Calculated properties

| Crystal | Case | Theory | Distance from the Ga atom to its nearest neighbour, O (charge +1) [Å] | Displacement of the Ga atom from the lattice site (charge +1) [Å] | Distance from the Ga atom to its nearest neighbour, O (charge 0) [Å] | Displacement of the Ga atom from the lattice site (charge 0) [Å] | Distance from the Ga atom to its nearest neighbour, O (charge -1) [Å] | Displacement of the Ga atom from the lattice site (charge -1) [Å] |
|---|---|---|---|---|---|---|---|---|
| zircon-type ZrSiO₄ | Ga-for-Si substitution (Ga(Si)) | DD-RSH-CAM | 1.73 | 0.33 | 1.76 | 0.22 | 1.80 | 0.00 |